DFT results

[r2SCAN meta-GGA] silver tantalum fluoride (AgTaF6) [P4_2/mcm]: ρ_calc = 5.68 g/cm³, energy relative to the most stable decomposition products = -41 meV/atom, crystal binding energy relative to isolated atoms = 4.95 eV atom⁻¹
[r2SCAN meta-GGA] magnesium hafnium nitride (MgHfN2) [R-3m]: ρ_calc = 8.55 g/cm³, energy relative to the most stable decomposition products = 13 meV/atom, crystal binding energy relative to isolated atoms = 6.08 eV atom⁻¹